ZnTe (P6_3mc), initial space group P63mc, form 2 by r2SCAN => density 5.612 g/cm³, mean distance to the nearest neighbour 2.644 Å, lattice constant a 4.315 Å, lattice constant c 14.16 Å, shortest distance from Zn to another atom 2.642 Å [observed: ZnTe (cubic, F-43m): density = 5.51 g/cm³ (298 K)]
GaPt4Y4 (C2/m) by r2SCAN => density 10.29 g/cm³, mean distance to the nearest neighbour 2.754 Å, lattice constant a 10.44 Å, lattice constant b 3.951 Å, lattice constant c 10.04 Å, β of the conventional cell 109.9 °
C6H6IP (P2_1/m), under uniaxial strain of -2.4% in the [010] direction by r2SCAN+D3(BJ) => hole mass (harmonic mean over directions) 2.812 m_e, energy relative to the unstrained cell 0.367 meV/atom, uniaxial stress, positive in tension -0.405 GPa
Sc3TiSn2N2 (P3m1) by RPA@r2SCAN => formation energy -1.27 eV/atom
MoPd4Ag (Pmmm), +1.2% biaxial strain in the (010) plane by WC => density of states within about 0.2 eV of the Fermi level 0.600 states/eV per atom
Ag2LiPt9 (P-3m1), (0001) biaxial strain, ε = +1.6% by r2SCAN => volume 15.5 Å³/atom
CrRbSe2 (R-3m), parallel spins by PBEsol => magnetic moment 0.75 μB/atom
AuBe5-type Ni5U by r2SCAN => volume 12.5 Å³/atom
C8H4As2 (P2_1/c), under 1.5 GPa by rVV10 => lattice constant a 4.206 Å, lattice constant b 9.455 Å, lattice constant c 10.11 Å, density 2.252 g/cm³, mean distance to the nearest neighbour 1.261 Å, shortest distance from As to its first shell of neighbours 1.728 Å
Co2Fe2Mn3 (Fmmm) by WC => density of states within about 0.2 eV of the Fermi level 1.491 states/eV per atom, spin polarisation near the Fermi level 10.93 %, largest spin moment on one atom 2.701 μB
CTe2 (Pbcn) by evGW@r2SCAN => theoretical smallest direct gap 2.716 eV
Ba2MgS2Br2 (I4/mmm), +1.2% biaxial strain in the (001) plane by MS-PBEl => volume 30.8 Å³/atom